[r2SCAN+rVV10] α-cristobalite SiO₂(101) surface with 4.9 single silanol groups per nm², band of the bend of OH bonded to Si (mixed with the motion of the slab's own bonds; the lower in wavenumber of 2 such; one mode per cell) at the reacting site after the step O-HfCl3* + N2H4 → O-HfCl2(NHNH2)* + HCl (earlier: HfCl4 binds at O-H and loses Cl as HCl), slab model with a cell area of 1.6 nm² (remark: such values missed their lab check in r2SCAN+rVV10; the product may have lower forms; less sure, as it couples to atoms that were held): harmonic frequency = 863 cm-1
[rev-vdW-DF2] clean a-InGaZnO₄, band of the Al-O stretch of O bonded to Al and two Zn (one mode per cell) at the reacting site after the step AlMe2* → AlMe* + Me* (earlier: AlMe3 monomer dissociates at its bond to Me), slab model with a cell area of 1.2 nm² (remark: such values missed their lab check in r2SCAN+rVV10; one small patch, and a learned potential made the glass; the product may have lower forms): harmonic frequency = 808 cm-1
[r2SCAN+rVV10] Si(100)-(2×1):H with one H bonded to each Si of every dimer, band of the C-N stretch of N bonded to C and Mo (mixed with the rock of CH3 bonded to C; skeletal bend at C bonded to three C and N; the 2nd highest in wavenumber of 3 such; one mode per cell) at the reacting site after the step Si-H* + Mo(NtBu)2(NMe2)2 → Si-Mo(NtBu)2(NMe2)* + HNMe2, slab model with a cell area of 1.2 nm² (remark: the product may have lower forms): harmonic frequency = 1207 cm-1
[r2SCAN+rVV10] β-Si₃N₄(0001) with 6.0 NH₂/nm² and 6.0 NH/nm², band of the antisymmetric deformation of CH3 bonded to C (mixed with the antisymmetric deformation of CH3 bonded to N; 12 modes per cell) at the reacting site after the step N-H* + Mo(NtBu)2(NMe2)2 → N-Mo(NtBu)2(NMe2)* + HNMe2, slab model with a cell area of 1.5 nm² (remark: such values missed their lab check in r2SCAN+rVV10; the product may have lower forms): intensity-weighted mean harmonic frequency = 1479 cm-1, harmonic frequency of the deuterated isotopologue (D replacing H) = 1061 cm-1
[r2SCAN+rVV10] bare m-HfO₂(1̄11), band of the antisymmetric Si-Cl stretch of Cl bonded to Si (one mode per cell) at the reacting site after the step SiCl4 → SiCl3* + Cl*, slab model with a cell area of 1.3 nm² (remark: such values missed their lab check in r2SCAN+rVV10; the product may have lower forms): harmonic frequency = 620 cm-1